Simulation summary

| Formula | Space group | Theory | Remark | Formation energy from the elements [eV per atom] |
|---|---|---|---|---|
| NiAs-type CrSe | P63/mmc | RPA@PBEsol | not the ground state; doubtful: it includes the strain energy of another functional's geometry | -0.5 |
| Al2STeSe | Cc | r2SCAN | - | -0.9 |
| Ba4CuAuO4Cl2 | C2/m | HSE06 | - | -2.2 |
| MgCu2SiTe4 | I-42m | optB88-vdW | - | -0.2 |
| InAl4N5 | I-4 | PBEsol | - | -1.2 |
| CaLuS2 | R-3m | PBEsol | - | -2.1 |
| Ag2Bi2SeTe3 | C2/m | mBEEF | doubtful: it includes the strain energy of another functional's geometry | -0.1 |
| Mg2LaZnP3 | P63/mmc | r2SCAN | - | -1.0 |
| Zr3V3Au2 | R32 | HSE06 | - | -0.1 |
| Zr3PbO8 | P-43m | LDA | - | -3.2 |
| HfTi2Au | P4/mmm | PBEsol | - | -0.2 |
| CaZnO2 | P-4m2 | PBEsol | - | -2.1 |
| Ba2ZnF6 | P-3m1 | SevenNet-0+D3(BJ) (machine-learned potential) | - | -3.4 |
| BeZn3S4 | I-42m | PBEsol | - | -0.9 |
| TiZnIn2 | P4/mmm | PET-OMAD-S (machine-learned potential) | - | -0.2 |
| GaBP2 | P-4m2 | PET-OMat-S (machine-learned potential) | - | -0.2 |
| WMoIrCu | Pmmm | SevenNet-l3i5 (machine-learned potential) | - | 0.0 |
| Y4Co4InGa | C2/m | r2SCAN | - | -0.3 |
| Mg2CuN2 | C2/m | LDA | doubtful: it includes the strain energy of another functional's geometry | -0.4 |
| AuNiSb2 | P-3m1 | PBEsol | - | -0.2 |
| ScZnGaSi | Pmmm | HSE06 | doubtful: it includes the strain energy of another functional's geometry | -0.4 |
| CdIn4P4S | R3m | PBEsol | - | -0.3 |
| CaSi3Ge | Fmm2 | HSE06 | doubtful: it includes the strain energy of another functional's geometry | 0.0 |
| MgHf2Au3 | P4/mmm | mBEEF | - | -0.6 |